Calculated properties

[DFT-PBEsol] Ge2SnV [P-4m2], on the lattice of SnSiGe2: net spin moment = 0.21 μB per atom
[DFT-PBE] In2KNi4 [I4/mcm]: net spin moment = 0.00 μB per atom
[DFT-PBE] RbCuMnN2 [P-4m2], at 3 GPa: net spin moment = 0.60 μB per atom
[DFT-r2SCAN] Pb3Cr2Ge4O14 [P1]: net spin moment = 0.26 μB per atom
[DFT-PBEsol] ReCoCuPb [F-43m], on the lattice of MnCoCuPb: net spin moment = 0.57 μB per atom
[DFT-PBEsol] Br6CdNi2, freestanding sheet, -2% uniaxial strain in its plane, at right angles to a shortest lattice vector: net spin moment = 0.44 μB per atom
[DFT-PBE] Fe2Co3Ni3 [P-4m2], -3% biaxial strain in the (001) plane: net spin moment = 1.50 μB per atom
[DFT-r2SCAN] Li4MnO6Te [C2]: net spin moment = 0.00 μB per atom
[rVV10+U] Mn2OSe [P-4m2]: net spin moment = 0.00 μB per atom
[DFT-PBEsol] FeTe (iron telluride) [F-43m] (remark: not the ground state): net spin moment = 1.25 μB per atom
[DFT-PBEsol] C2SiV [P3m1], spins ferromagnetic: net spin moment = 0.14 μB per atom
[PBE+U] CaCoFeO4 [Pmmn]: net spin moment = 0.00 μB per atom
[DFT-PBEsol] CoCuMn2Sb2 [P-4m2], +3% biaxial strain in the (100) plane, other dimensions held: net spin moment = 1.33 μB per atom
[SCAN] AlMn2O4 [Imma]: net spin moment = 0.00 μB per atom
[DFT-PBE] MnAl (manganese aluminum) [Pm-3m]: net spin moment = 0.99 μB per atom
[DFT-PBEsol] CdMnTe2 [Cmmm], +2% biaxial strain in the (100) plane: net spin moment = 0.00 μB per atom